Simulation summary

crystal	space group	system	functional	remark	result	measured
triclinic InCdLiTe2Se	P1	P1-type order, 56% pairs of dissimilar atoms	r2SCAN	-	electron effective mass 0.17 m₀	-
Pb3Zn2S5	I-4m2	-	MS-PBEl	-	electron effective mass 1.09 m₀	-
BaHg4Sb2	C2/m	-	AM05	doubtful: it includes the strain energy of another functional's geometry	enthalpy of formation -0.30 eV per atom	-
orthorhombic NaAs3O4I2	Amm2	P = 8 GPa	TASK	-	calculated band gap E_g 1.19 eV	-
TaNi7	P-6m2	-	SevenNet-l3i5 (machine-learned potential)	-	lowest optical phonon frequency at Γ (imaginary shown as negative) 95.01 cm⁻¹	-
C15 Ni2Pu	Fd-3m	-	PBEsol	doubtful: the cell is unstable against strain in DFT	speed of sound (longitudinal, polycrystalline) 4.056 km s⁻¹; isotropic aggregate V_S 2.073 km s⁻¹; elastic Debye temperature θ_D 285.5 K	-
trigonal SbS	P-3m1	-	HSE06	-	calculated band gap E_g 0.00 eV	-
orthorhombic CZTS (Cu2ZnSnS4)	Ama2	-	HSE06	-	D(E) averaged from about 0.4 eV below to about 0.4 eV above E_F 0.130 states/eV per atom	-
rhombohedral RuLaBa2O6	R-3	uniaxial strain ε = +1.6% along [1-100]	PBEsol+DMFT	-	largest persistent d-electron local moment in the paramagnet 2.388 Bohr magnetons; largest instantaneous d-electron local moment 2.699 Bohr magnetons	-
γ-iron	-	-	PBEsol	-	magnetization M 0.39 μ_B/atom	Fe (fcc, Fm-3m): saturation moment per atom 2.5 μB (film, metastable fcc, epitaxial, high-spin, lattice constant 3.65 A)
monoclinic Cu2Pt2Zr3Hf5	Cm	P = 6 GPa	r2SCAN	-	lattice parameter a 9.016 angstrom; unit-cell parameter b 9.024 angstrom; cell parameter along the c axis 5.894 angstrom; crystal density 12.62 g/cc; nearest-neighbor distance averaged over all atoms 2.805 angstrom; shortest center-to-vertex distance in the Cu coordination polyhedron 2.791 angstrom	-
monoclinic In2Sc2P3F3	C2	-	PET-MAD-S 1.6 (machine-learned potential)	-	volume 20.4 Å³ per atom	-